Computed values

We ran HSE06+D3(BJ) on CaS2C2O6F6 (R-3) (+1.2% isotropic strain within the (0001) plane) and found that its theoretical smallest direct gap is 8.696 eV.
We ran DFT-r2SCAN on a sheet of ZrSnSSe3 (uniaxially strained in-plane by +1%, normal to a shortest lattice vector) and found that its ionization potential is 6.22 eV.
In experiments on Pb3O4 (P42/mbc) at ambient pressure, the density is 8.925 g/cm³. We ran DFT-HSE06 on Pb3O4 (Pbam) (at 6 gigapascals) and found that its lattice constant a is 6.644 Å, its lattice constant b is 9.660 Å, its lattice constant c is 3.375 Å, its density is 10.51 g/cm³, its mean distance to the nearest neighbour is 2.199 Å and its shortest distance from Pb to its first shell of neighbours is 2.123 Å.
When Ag7Cu (Fmmm) is calculated with PET-OMat-S (machine-learned potential), the lowest optical phonon at the zone centre (negative if imaginary) is 54.28 cm⁻¹.